Heusler AlCo<sub>2</sub>Nb (Fm-3m), (001) biaxial strain, ε = +0.8% by HSE → calculated band gap 0.00 eV
Zn<sub>3</sub>PbSe<sub>4</sub> (P-43m) by optB88-vdW (remark: doubtful: the pseudopotential, basis or grid may have caused an error) → lowest optical phonon at the zone centre (negative if imaginary) -65.89 cm⁻¹
Sn<sub>2</sub>Pt<sub>3</sub>S<sub>2</sub> (R-3m) by r²SCAN → volume 20.4 Å³/atom
CdAgPO<sub>4</sub> (I-4), with the lattice vectors of NaCdPO<sub>4</sub> by GGA-PBEsol → calculated smallest direct gap 1.689 eV
MgSiO<sub>3</sub> post-perovskite (Cmcm) by rSCAN → formation energy -2.89 eV/atom; vs measured: MgSiO3 (enstatite, Pbca): formation enthalpy = -1550 kJ/mol (298 K)
K2SrCdBiSb (I212121), on the lattice of K2CaCdBiSb by GGA-PBEsol (remark: without LO-TO splitting) → highest zone-center phonon frequency 171 cm-1
CuCdAlS3 (Cm) by r²SCAN → lowest optical phonon at the zone centre (negative if imaginary) 59.78 cm⁻¹
Al<sub>2</sub>Mo<sub>3</sub>Nb<sub>3</sub> (Pmm2) by MACE-MPA-0 (machine-learned potential) → lowest optical phonon at the zone centre (negative if imaginary) 105.3 cm⁻¹
Ba2SrNa (P4mm) by GGA-PBEsol → resistivity times mean free path, ρλ (in the basal plane) 24.24 10⁻¹⁶ Ω m², resistivity times mean free path, ρλ (along c) 50.34 10⁻¹⁶ Ω m², Poisson's ratio (Hill average) 0.276, longitudinal speed of sound in a polycrystal 2.299 km/s, transverse speed of sound in a polycrystal 1.279 km/s, elastic Debye temperature 113.2 K
SnHfO<sub>4</sub> (C2/c) by DD-r²SCANH → calculated smallest direct gap 5.979 eV
In<sub>3</sub>Se<sub>2</sub>S<sub>2</sub> (C2/m), (001) biaxial strain, ε = -4.5% by SG4 → density of states within about 0.2 eV of the Fermi level 0.191 states/eV per atom
IrFeLaSi<sub>2</sub> (I-4m2) by TM → density of states within about 0.2 eV of the Fermi level 0.529 states/eV per atom